Task: estimate the HSE06 result for rock salt barium oxide in Fm-3m.
Answer: theoretical lowest direct bandgap 3.30 eV, theoretical band gap in the presence of spin-orbit coupling 3.26 eV, mass density 6.02 g/cm³ and formation energy ΔEcp relative to the most competing phases -498 meV/atom
As measured, it has a smallest direct gap of 3.98 eV (NaCl type, single crystal, 2 K, direct gap at X point), a band gap of 4.2 eV (single crystal) and a density of 6.001 g/cm³ (rock salt, 296 K, X-ray density).

Q: What does r2SCAN+U+rVV10 give for CaNiSi2O6 clinopyroxene?
A: The theoretical lowest direct bandgap is 4.79 eV.